Simulation summary

- Al4HfTiO10 [Amm2]: GGA-PBEsol speed of sound (shear waves, polycrystal) 4.355 km s⁻¹, Debye temperature from elastic constants 658.5 K
- MgBe3Se4 [P-43m]: PET-OMAD-S (machine-learned potential) speed of sound (shear waves, polycrystal) 2.957 km s⁻¹, Debye temperature from elastic constants 367.1 K
- Ni3Au3Pd2 [C222]: PET-OMat-S (machine-learned potential) speed of sound (shear waves, polycrystal) 1.555 km s⁻¹, Debye temperature from elastic constants 214.1 K
- CdMg2S2Se [Cmc21]: GGA-PBEsol speed of sound (shear waves, polycrystal) 2.183 km s⁻¹, Debye temperature from elastic constants 252.7 K
- Cu2CrScO4 [C2/m]: GGA-PBEsol speed of sound (shear waves, polycrystal) 3.122 km s⁻¹, Debye temperature from elastic constants 462.0 K
- Ag2AsPN4 [I-4]: HSE speed of sound (shear waves, polycrystal) 3.301 km s⁻¹, Debye temperature from elastic constants 482.4 K
- Ca3CdF8 [Pm-3m]: PET-OMAD-S (machine-learned potential) speed of sound (shear waves, polycrystal) 3.069 km s⁻¹, Debye temperature from elastic constants 432.8 K
- MgSiAsP [I212121]: GGA-PBEsol speed of sound (shear waves, polycrystal) 3.129 km s⁻¹, Debye temperature from elastic constants 372.3 K
- V2Ru2CoPt3 [Fmmm]: GGA-PBEsol speed of sound (shear waves, polycrystal) 3.469 km s⁻¹, Debye temperature from elastic constants 483.4 K
- La2Y2GePTe2 [P2/m]: PET-OMat-S (machine-learned potential) speed of sound (shear waves, polycrystal) 2.467 km s⁻¹, Debye temperature from elastic constants 264.6 K
- Sc2TiGaO [P4/mmm]: GGA-PBEsol speed of sound (shear waves, polycrystal) 3.730 km s⁻¹, Debye temperature from elastic constants 500.4 K
- Lu2B [Fm-3m]: HSE03 speed of sound (shear waves, polycrystal) 2.078 km s⁻¹, Debye temperature from elastic constants 251.9 K
- HfSn2GeO8 [Immm]: GGA-PBEsol speed of sound (shear waves, polycrystal) 3.556 km s⁻¹, Debye temperature from elastic constants 522.3 K
- Na2Au2Ba2TeSe3 [P1]: GGA-PBEsol speed of sound (shear waves, polycrystal) 1.338 km s⁻¹, Debye temperature from elastic constants 143.4 K
- CaFeOTe [P21/m]: GGA-PBEsol speed of sound (shear waves, polycrystal) 2.387 km s⁻¹, Debye temperature from elastic constants 295.0 K
- Li2YBiTe4 [P2/m]: GGA-PBEsol speed of sound (shear waves, polycrystal) 1.850 km s⁻¹, Debye temperature from elastic constants 201.3 K
- HgScOSe [C2/m]: GGA-PBEsol speed of sound (shear waves, polycrystal) 1.842 km s⁻¹, Debye temperature from elastic constants 231.0 K
- potassium aurate(III) [C2/m]: GGA-PBEsol speed of sound (shear waves, polycrystal) 1.661 km s⁻¹, Debye temperature from elastic constants 218.1 K
- Zr3Si3N8 [R-3m]: PET-OMat-S (machine-learned potential) speed of sound (shear waves, polycrystal) 3.465 km s⁻¹, Debye temperature from elastic constants 521.0 K
- Hg2Zn4TeSSe4 [C2]: PET-OMat-S+D3(BJ) (machine-learned potential) speed of sound (shear waves, polycrystal) 1.847 km s⁻¹, Debye temperature from elastic constants 210.6 K
- CuBTeSe [Cc]: PBEsol+U speed of sound (shear waves, polycrystal) 2.717 km s⁻¹, Debye temperature from elastic constants 337.4 K
- InGa3S4 [Pm]: GGA-PBEsol speed of sound (shear waves, polycrystal) 2.335 km s⁻¹, Debye temperature from elastic constants 279.2 K
- Hf4Ta2Nb2Si3Ge [C2]: PET-OMat-S (machine-learned potential) speed of sound (shear waves, polycrystal) 2.580 km s⁻¹, Debye temperature from elastic constants 326.9 K
- Ag2Zn2In2TeSe5 [P1]: GGA-PBEsol speed of sound (shear waves, polycrystal) 1.753 km s⁻¹, Debye temperature from elastic constants 197.0 K
- Cd2Hg2SeSTe2 [Pm]: GGA-PBEsol speed of sound (shear waves, polycrystal) 1.425 km s⁻¹, Debye temperature from elastic constants 153.2 K
- Ru3RhSn8 [P422]: SevenNet-0 (machine-learned potential) speed of sound (shear waves, polycrystal) 1.593 km s⁻¹, Debye temperature from elastic constants 196.9 K
- Mn5Al2 [R-3m]: GGA-PBEsol (remark: doubtful) speed of sound (shear waves, polycrystal) 3.725 km s⁻¹, Debye temperature from elastic constants 550.8 K
- CdHgSeS [Cc]: Stillinger-Weber (force field) speed of sound (shear waves, polycrystal) 2.050 km s⁻¹, Debye temperature from elastic constants 228.8 K
- Ca2Zn2S3Se [Pm]: GGA-PBEsol speed of sound (shear waves, polycrystal) 2.098 km s⁻¹, Debye temperature from elastic constants 244.6 K
- AgTeS [P1]: GGA-PBEsol speed of sound (shear waves, polycrystal) 1.418 km s⁻¹, Debye temperature from elastic constants 162.4 K
- Be2Sn2PAs3 [C2]: GGA-PBEsol speed of sound (shear waves, polycrystal) 2.995 km s⁻¹, Debye temperature from elastic constants 356.8 K
- Al4PN3 [Pm-3m]: LDA speed of sound (shear waves, polycrystal) 6.724 km s⁻¹, Debye temperature from elastic constants 1018 K